Simulation summary

| Compound | Symmetry | Theory | Remark | Result |
|---|---|---|---|---|
| Li2Cs2SeTe | P4mm | HLE17 | - | hole mass (harmonic mean over directions) 1.200 m_e |
| half-Heusler IrZrSb | - | mBJ | - | hole mass (harmonic mean over directions) 0.357 m_e |
| Al2TeS | C2/m | TASK | - | hole mass (harmonic mean over directions) 0.647 m_e |
| MnFrCl3 | P6_3/mmc | r2SCAN+rVV10 | not the ground state; doubtful | hole mass (harmonic mean over directions) 1.760 m_e |
| CdZn5Te5Se | Cm | BLYP | - | hole mass (harmonic mean over directions) 0.207 m_e |
| CdPbSSe | P3m1 | r²SCAN | - | hole mass (harmonic mean over directions) 0.803 m_e |
| Tl2Au2I3Br5 | P1 | rVV10 | doubtful | hole mass (harmonic mean over directions) 1.233 m_e |
| Pb3CdS4 | Pmmm | HSE | - | hole mass (harmonic mean over directions) 0.118 m_e |
| AuAs3O8 | C2/m | HSE | doubtful | hole mass (harmonic mean over directions) 5.187 m_e |
| PtSr2TeO6 | C2/m | GGA-PBEsol | doubtful: two programs disagree under PBEsol | hole mass (harmonic mean over directions) 3.057 m_e |
| GaB2NP2 | P3m1 | DFT-LDA | - | hole mass (harmonic mean over directions) 0.383 m_e |
| Al2InAs2Sb | Cm | DFT-LDA | doubtful: the gap is so narrow that the bands may be inverted | hole mass (harmonic mean over directions) 0.120 m_e |
| TlLi2AsS4 | I-42m | r²SCAN | doubtful | hole mass (harmonic mean over directions) 0.746 m_e |
| BeLiAs | P6_3mc | DFT-LDA | - | hole mass (harmonic mean over directions) 0.221 m_e |
| Sr2LiPO | P4/mmm | r²SCAN | - | hole mass (harmonic mean over directions) 0.222 m_e |
| HgNa2Cs2Sb2 | R-3m | r²SCAN | doubtful | hole mass (harmonic mean over directions) 0.903 m_e |
| V2PdO6 | C2/m | r²SCAN | doubtful | hole mass (harmonic mean over directions) 1.796 m_e |
| CdBa2F6 | P-3m1 | WC | doubtful | hole mass (harmonic mean over directions) 2.224 m_e |
| CaAl2Se4 | I422 | r2SCAN+D3(BJ)-ATM | doubtful | hole mass (harmonic mean over directions) 0.981 m_e |
| TiRhAs | F-43m | LAK | - | hole mass (harmonic mean over directions) 0.531 m_e |
| Na3SrCa2AsSb2 | Amm2 | GGA-PBEsol | - | hole mass (harmonic mean over directions) 0.247 m_e; shear modulus (Hill average) 25.22 GPa; Young's modulus (Hill average) 61.04 GPa; highest zone-centre vibration of the computed cell 221.8 cm⁻¹; energy of mixing from Na3Sr3AsSb2 and Na3Ca3AsSb2 in the P-62m structure 1.465 meV/atom; Poisson's ratio (Hill average) 0.210 |
| SnMgSeO6 | P312 | PBEsol+D3(BJ) | doubtful | hole mass (harmonic mean over directions) 3.447 m_e |
| PbGe3O8 | Cmmm | DFT-LDA | - | hole mass (harmonic mean over directions) 1.399 m_e; shear modulus (Hill average) 102.5 GPa; Young's modulus (Hill average) 267.2 GPa; Poisson's ratio (Hill average) 0.303; longitudinal speed of sound in a polycrystal 6.969 km/s |
| ScNa2CsCl6 | R3 | r²SCAN | doubtful | hole mass (harmonic mean over directions) 4.327 m_e |
| Sr4Te2BrCl3 | Cm | r2SCAN+D3(BJ) | doubtful | hole mass (harmonic mean over directions) 0.832 m_e |
| Zn2Cu4Si2SeS7 | Pm | GGA-PBEsol | - | hole mass (harmonic mean over directions) 0.607 m_e; shear modulus (Hill average) 36.45 GPa; Young's modulus (Hill average) 96.09 GPa; highest zone-centre vibration of the computed cell 500.8 cm⁻¹; energy of mixing from Cu2ZnSiS4 and Cu2ZnSiSe4 in the Pmn21 structure 4.842 meV/atom; Poisson's ratio (Hill average) 0.318 |
| In3Al3P5Bi | Cm | r²SCAN | - | hole mass (harmonic mean over directions) 0.241 m_e |
| BaAs2B2O7 | R32 | r²SCAN | - | hole mass (harmonic mean over directions) 1.433 m_e |
| In2Na2S3Se | C2 | r2SCAN+SOC | - | hole mass (harmonic mean over directions) 0.680 m_e |
| CoFeBa4O6 | C2/m | HSE | doubtful | hole mass (harmonic mean over directions) 0.993 m_e |
| SrCa2Te2Se | C2/m | optB88-vdW | - | hole mass (harmonic mean over directions) 0.369 m_e |
| Li3ClI2 | Imm2 | r2SCAN+D3(BJ) | - | hole mass (harmonic mean over directions) 1.115 m_e |